Computed values

- (0001)-oriented wurtzite-type Al0.75Y0.25N between B-terminated ZrB2(0001) electrodes at zero bias, ZrB2 of AlB2 structure type constrained to the film's in-plane cell, ordered alloy 8 cationic layers thick with minority cations along zigzag chains, one domain, sharp interfaces: RPBE on r2SCAN+rVV10 geometries (remark: the same calculation in HSE06 missed its lab check; the electrode is strained by up to 5.6%) electron barrier (interface that the polarization points away from) 0.81 eV, electron barrier (interface that the polarization points toward) 1.79 eV, hole barrier (interface that the polarization points away from) 2.04 eV, hole barrier (interface that the polarization points toward) 1.06 eV
- short-circuited Al(001)/PbZr0.5Ti0.5O3(001)/Al(001) capacitor with a tetragonal P4mm film, 16 cation planes thick, ending in (Zr,Ti)O2 below and PbO above, ordered alloy, fcc Al strained to fit the film, abrupt single-domain model, polarized away from the top interface: PBEsol on r2SCAN+rVV10 geometries (remark: the same calculation in HSE06 missed its lab check) electron barrier (interface that the polarization points away from) 1.01 eV, electron barrier (interface that the polarization points toward) 0.45 eV, hole barrier (interface that the polarization points away from) 1.39 eV, hole barrier (interface that the polarization points toward) 1.95 eV
- short-circuited TiN(111)/Hf0.5Zr0.5O2(001)/TiN(111) capacitor with a polar Pca2_1 film and Ti-terminated electrodes, 8 cation planes thick, ordered alloy, rock-salt TiN strained to fit the film, abrupt single-domain model, polarization counted from cubic fluorite, with 1/2 O added and 1/2 H added for each outermost cation at its top interface, polarized toward the top interface: r2SCAN+rVV10 (remark: the same calculation in HSE06 missed its lab check) electron barrier (interface that the polarization points away from) 0.96 eV, electron barrier (interface that the polarization points toward) 1.01 eV, hole barrier (interface that the polarization points away from) 3.67 eV, hole barrier (interface that the polarization points toward) 3.61 eV
- short-circuited IrO2(110)/P4mm-PbTiO3(001)/IrO2(110) heterostructure with O-terminated IrO2 at both interfaces, 11 cation planes thick, ending in PbO, rutile IrO2 strained to fit the film, single domain: LDA on r2SCAN+rVV10 geometries (remark: the same calculation in HSE06 missed its lab check; an electrode reconstructed; an interface reacted) electron barrier (interface that the polarization points away from) 1.03 eV, electron barrier (interface that the polarization points toward) 0.69 eV, hole barrier (interface that the polarization points away from) 0.59 eV, hole barrier (interface that the polarization points toward) 0.93 eV
- monoclinic-phase (P21/c) HfO2 (001) capacitor with shorted O-terminated IrO2(100) top and bottom electrodes, 8 cation planes thick, clamped to the polar phase's lattice, twofold axis a along the polar phase's long axis, rutile IrO2 strained to fit the film, abrupt single-domain model: r2SCAN+rVV10 (remark: the same calculation in HSE06 missed its lab check; the electrode is strained by up to 5.1%; an electrode reconstructed) electron barrier (mean of both interfaces) 2.72 eV, hole barrier (mean of both interfaces) 1.90 eV
- short-circuited MIM structure (insulator: wurtzite ZnO(0001), electrodes: WSi2(110)), 8-cation-plane film, tetragonal WSi2 coherently strained to the film, abrupt interfaces, single domain: RPBE on r2SCAN+rVV10 geometries (remark: the same calculation in HSE06 missed its lab check; the electrode is strained by up to 5.8%; carriers spilled into the film in r2SCAN+rVV10, so barriers and fields reflect a pinned band edge, not the interface) electron barrier (interface that the polarization points away from) -0.87 eV, electron barrier (interface that the polarization points toward) 0.15 eV, hole barrier (interface that the polarization points away from) 1.78 eV, hole barrier (interface that the polarization points toward) 0.76 eV
- wurtzite-structured AlN(0001) thin film with ruthenium (0001) top and bottom electrodes shorted together, 8 cation planes thick, hcp Ru strained to fit the film, abrupt single-domain model, with 2/3 N added for each outermost cation at its top interface, polarized toward the top interface: PBEsol on r2SCAN+rVV10 geometries (remark: the same calculation in HSE06 missed its lab check) electron barrier (interface that the polarization points away from) 2.58 eV, electron barrier (interface that the polarization points toward) 2.54 eV, hole barrier (interface that the polarization points away from) 1.64 eV, hole barrier (interface that the polarization points toward) 1.68 eV
- ferroelectric Pca2_1 HfO2(001) film sandwiched between W(110) electrodes under short-circuit conditions, 8 cation planes thick, bcc W strained to fit the film, abrupt single-domain model, polarization counted from cubic fluorite, with 1/2 O removed and 1/2 N added for each outermost cation at its top interface, polarized away from the top interface: LDA on r2SCAN+rVV10 geometries (remark: the same calculation in HSE06 missed its lab check) electron barrier (interface that the polarization points away from) 1.44 eV, electron barrier (interface that the polarization points toward) 1.96 eV, hole barrier (interface that the polarization points away from) 2.88 eV, hole barrier (interface that the polarization points toward) 2.37 eV